Simulation summary

1. InSn [Pmmn], Zn substituting for In, 6.25% Zn: LDA density of states N(E) averaged over approximately EF ± 0.4 eV 0.461 states/eV per atom
2. Ta [Fd-3m]: optB88-vdW density of states N(E) averaged over approximately EF ± 0.4 eV 1.125 states/eV per atom
3. triclinic Y3RhSi3 [P-1], Pt substitutional on Rh, 1 out of 4: optB88-vdW density of states N(E) averaged over approximately EF ± 0.4 eV 0.601 states/eV per atom
4. tetragonal CoAl3 [P4_2/mnm]: r²SCAN density of states N(E) averaged over approximately EF ± 0.4 eV 0.299 states/eV per atom
5. monoclinic HfMoZr4N6 [Pm]: TPSS (remark: doubtful: the average over energy may be far from the value at the Fermi level itself, and can even change the other way) density of states N(E) averaged over approximately EF ± 0.4 eV 0.327 states/eV per atom
6. Hf4NbC2N3 [I4mm], neutral H interstitial, 50-atom cell: MS-B86bl density of states N(E) averaged over approximately EF ± 0.4 eV 0.281 states/eV per atom
7. CuAl2-type Ta2Ni, As substitutional on Ni, 1 out of 8: MS0 density of states N(E) averaged over approximately EF ± 0.4 eV 0.824 states/eV per atom
8. tetragonal Nb2Pd9Bi [P4/mmm], neutral Pd-on-Nb antisite, cell size N_atoms = 24: HSE density of states N(E) averaged over approximately EF ± 0.4 eV 0.351 states/eV per atom
9. Ir5Co3 [Cmmm], neutral Co-on-Ir antisite (site 1 of 3), 32-atom cell: r²SCAN density of states N(E) averaged over approximately EF ± 0.4 eV 1.131 states/eV per atom, spin polarisation near the Fermi level -18.35 %, net magnetic moment of the simulation cell (spin only) 32.23 μ_B, largest atomic spin magnetic moment 2.056 μ_B
10. trigonal InAuCuBi [P3m1], neutral In-site vacancy, cell size N_atoms = 36: GGA-PBEsol density of states N(E) averaged over approximately EF ± 0.4 eV 0.378 states/eV per atom
11. tetragonal Mo3B2 [P4/mbm], Cr substitutional on Mo (12-fold site), 1 out of 18: GGA-PBEsol density of states N(E) averaged over approximately EF ± 0.4 eV 0.542 states/eV per atom
12. orthorhombic Co4NiAg3 [Cmmm]: HSE (remark: doubtful: the cells may be in different spin or electronic states, so their differences needn't come from the stated change) density of states N(E) averaged over approximately EF ± 0.4 eV 0.277 states/eV per atom, spin polarisation near the Fermi level -27.50 %
13. monoclinic Sc5ZrRu6 [C2/m], Ti substitutional on Sc (site 3 of 3), 1 out of 10: r²SCAN density of states N(E) averaged over approximately EF ± 0.4 eV 0.704 states/eV per atom
14. Ag [Cmcm]: r²SCAN+D3(BJ)-ATM density of states N(E) averaged over approximately EF ± 0.4 eV 0.262 states/eV per atom
15. NbMoSe4, neutral Nb-site vacancy in a sheet, cell size N_atoms = 36: HSE density of states N(E) averaged over approximately EF ± 0.4 eV 0.321 states/eV per atom
16. monoclinic NbTi2SnS8 [C2]: HSEsol density of states N(E) averaged over approximately EF ± 0.4 eV 0.234 states/eV per atom
17. rhombohedral YIn3Te4 [R-3m], neutral In-site vacancy (site 1 of 2), cell size N_atoms = 32: GGA-PBEsol density of states N(E) averaged over approximately EF ± 0.4 eV 0.380 states/eV per atom
18. tetragonal Ta2Pt9Al [P4/mmm]: SCAN density of states N(E) averaged over approximately EF ± 0.4 eV 0.587 states/eV per atom
19. trigonal niobium diboride (NbB2) [P-3m1], Ge substitutional on Nb, 1 out of 18: HISS density of states N(E) averaged over approximately EF ± 0.4 eV 0.258 states/eV per atom
20. monoclinic ZrSc7Pt4Zn2 [Cm], intermediate pair: HSE density of states N(E) averaged over approximately EF ± 0.4 eV 0.497 states/eV per atom
21. Zr2NiAl8 [P4/mmm], neutral Al-on-Zr antisite, 33-atom cell: r²SCAN+SOC density of states N(E) averaged over approximately EF ± 0.4 eV 0.334 states/eV per atom
22. tetragonal Pt5PbSi [P4/mmm]: HSE density of states N(E) averaged over approximately EF ± 0.4 eV 0.139 states/eV per atom
23. monoclinic Ca2AgGa5 [P2_1/m], neutral C interstitial, cell size N_atoms = 32: HSE density of states N(E) averaged over approximately EF ± 0.4 eV 0.248 states/eV per atom
24. orthorhombic TiNbPd14 [Cmmm]: r²SCAN (remark: doubtful) density of states N(E) averaged over approximately EF ± 0.4 eV 0.673 states/eV per atom